ordered MgS0.2Se0.8 [Immm], +1.2% axial strain in the [010] direction by GGA-PBEsol -> lowest optical phonon at the zone centre (negative if imaginary) 89.63 cm⁻¹, mean lattice thermal conductivity at 300 K 5.874 W/(m K), mean lattice thermal conductivity at 300 K with a single isotope of each element 5.952 W/(m K)
Y2ZnPt3 intermetallic [R-3m], fixed Y2ZnNi3 cell by MS1 -> density of states within about 0.2 eV of the Fermi level 0.466 states/eV per atom
TiPdGe (titanium palladium germanide) [P6_3/mmc] by HSE (remark: doubtful) -> density of states within about 0.2 eV of the Fermi level 0.626 states/eV per atom
HfFeGa5 intermetallic [P4/mmm] by PET-OMat-S (machine-learned potential) -> elastic constant C44 59.73 GPa, Poisson's ratio (Hill average) 0.282, longitudinal speed of sound in a polycrystal 4.631 km/s, transverse speed of sound in a polycrystal 2.553 km/s, elastic Debye temperature 334.6 K
Sr2BiSbO6 [R-3] by HSE -> calculated smallest direct gap 4.138 eV
YPd3P [I4mm] by GGA-PBEsol -> elastic constant C33 240.3 GPa, elastic constant C44 53.81 GPa, Drude plasma energy (mean over directions) 3.998 eV, Drude plasma energy (in the basal plane) 3.943 eV, Drude plasma energy (along c) 4.105 eV, resistivity times mean free path, ρλ (mean over directions) 13.95 10⁻¹⁶ Ω m²
ZrNbSi2 (zirconium niobium silicide) [P2_1/m] by r²SCAN -> density of states within about 0.2 eV of the Fermi level 0.441 states/eV per atom
ScBiO3 (scandium bismuth oxide) [Cc] by GGA-PBEsol -> mean distance from Bi to its 4 nearest neighbours 2.278 Å
HfFe4Au intermetallic [F-43m] by r²SCAN -> volume 14 Å³ per atom
MgTiSe3 (magnesium titanium selenide) [R-3] by HSE -> calculated smallest direct gap 1.495 eV
Mg2SiTe3Se [Cm] by GGA-PBEsol -> static dielectric constant 9
LaPt5Al2 intermetallic [I4/mmm] by optB88-vdW -> formation energy -1.0 eV per atom
In3Al4P4Bi3 [R3m] by r2SCAN+SOC (remark: doubtful: it includes the strain energy of another functional's geometry) -> formation energy -0.2 eV per atom
ordered CuAl0.5Ga0.5S2 [I-4] by GGA-PBEsol -> volume 18 Å³ per atom
Al3As2Sb [P3m1] by DFT-LDA -> formation energy -0.3 eV per atom
CaMg2P2 [P-3m1] by r²SCAN -> lattice constant a 4.228 Å, lattice constant c 6.952 Å, density 2.324 g/cm³, mean distance to the nearest neighbour 2.651 Å, shortest distance from Ca to its first shell of neighbours 3.014 Å, longest distance from Ca to its first shell of neighbours 3.014 Å
In5P2AsSb2 [R3m] by GGA-PBEsol -> lowest optical phonon at the zone centre (negative if imaginary) 26.34 cm⁻¹
Ga2AlPSb2 [I-4m2] by BLYP (remark: doubtful: it includes the strain energy of another functional's geometry) -> formation energy -0.3 eV per atom
zinc metavanadate [Amm2] by WC -> formation energy -2.2 eV per atom
Pt3SeS3Te2 [P3m1], +1.2% (0001) biaxial strain by HSE06+D3(BJ) -> volume 19 Å³ per atom
YRhTe [F-43m] by SCAN -> calculated smallest direct gap 0.221 eV
Na2MgCdAs2 [P-4m2] by PET-OMAD-S (machine-learned potential) -> elastic constant C44 15.85 GPa, Poisson's ratio (Hill average) 0.270, longitudinal speed of sound in a polycrystal 3.852 km/s, transverse speed of sound in a polycrystal 2.164 km/s, elastic Debye temperature 252.5 K
CsScCdCl6 (cesium scandium cadmium chloride) [P312] by r2SCAN+SOC -> volume 34 Å³ per atom
silver thioaluminate [R3m] by MS2 -> calculated band gap 2.1 eV [lab value: AgAlS2 (chalcopyrite, I-42d): band gap 3.13 eV]
Zn3Al2S5Se [R3], -0.5% biaxial strain in the (0001) plane by HSE -> calculated smallest direct gap 3.522 eV
Cs2SiH6 [Fm-3m] by r²SCAN -> volume 17 Å³ per atom
YMoN3 (yttrium molybdenum nitride) [Ama2] by WC -> calculated smallest direct gap 1.314 eV
Zr3S2Se4 [R3], -1% axial strain in the [0001] direction by r2SCAN+D3(BJ) (remark: without LO-TO splitting) -> highest zone-center phonon frequency 306 cm⁻¹
WMo2S5Te [P3m1] by rVV10 -> bulk modulus 56 GPa
WNi3Ga2 intermetallic [P4/mmm] by r²SCAN -> density of states within about 0.2 eV of the Fermi level 0.607 states/eV per atom
BaSrCuAg intermetallic [F-43m] by WC -> lowest optical phonon at the zone centre (negative if imaginary) 49.24 cm⁻¹
CaAuSi (calcium gold silicide) [P-6m2] by GGA-PBEsol (remark: doubtful: it relaxed to a cell whose proportions differ from the given one's by over 8%) -> resistivity times mean free path, ρλ (in the basal plane) 18.01 10⁻¹⁶ Ω m², resistivity times mean free path, ρλ (along c) 9.024 10⁻¹⁶ Ω m²